* CdAg2TiS4 (I-4, No. 82): PBEsol elastic constant C13 60.55 GPa, elastic constant C33 74.92 GPa, elastic constant C44 14.00 GPa, Poisson's ratio (Hill average) 0.416, longitudinal speed of sound in a polycrystal 4.198 km/s, transverse speed of sound in a polycrystal 1.592 km/s
* In2Al2P3Sb (R3m), -1% biaxial strain in the (11-20) plane: r2SCAN energy relative to the unstrained cell 2.225 meV/atom, mean in-plane stress, positive in tension -1.425 GPa
* La3AuGa2 (P4/mmm), -2.25% biaxial strain in the (001) plane, other dimensions held: PET-OMat-S (machine-learned potential) lowest optical phonon at the zone centre (negative if imaginary) 52.90 cm⁻¹
* Au8MnCu3 (C2/m): HISS (remark: doubtful: the cell and its end members may not have kept one structure) energy of mixing from Au2Cu and Au2Mn in the I4/mmm structure 10.52 meV/atom
* MoRu4Co (R3, No. 146), +1.6% (0001) biaxial strain, out-of-plane dimension fixed: PET-OMat-S (machine-learned potential) energy relative to the unstrained cell 12.84 meV/atom, mean in-plane stress, positive in tension 8.840 GPa
* ordered MgBr0.5I1.5 (Pm, No. 6), +1.5% uniaxial deformation along [010]: HSE06+D3 computed smallest direct gap 4.519 eV, energy relative to the unstrained cell 0.965 meV/atom, uniaxial stress, positive in tension 0.613 GPa
* ScTlSe2 (P63/mmc): r2SCAN lowest optical phonon at the zone centre (negative if imaginary) 33.60 cm⁻¹, mean lattice thermal conductivity at 300 K 1.609 W/(m K), lattice thermal conductivity across the c axis at 300 K 1.943 W/(m K), lattice thermal conductivity along the c axis at 300 K 0.941 W/(m K), mean lattice thermal conductivity at 300 K with a single isotope of each element 1.616 W/(m K)
* NaKHgTe (F-43m, No. 216): MS-B86bl volume 34 Å³ per atom
* Y3RhZn2 (P4/mmm): PBEsol bulk modulus 80 GPa
* ZnHfN2 (I-42d, No. 122), biaxial ε∥ = +1.6%, (001) plane: PBEsol (remark: without LO-TO splitting) top optical phonon 730 cm⁻¹
* CuAgCdSiSe2Te2 (P1, No. 1): mBJ mean electron mass 0.16 electron masses
* Pt2Mo-type MoNi2, biaxial ε∥ = -4.5%, (001) plane: HSE06 computed band gap 0.0 eV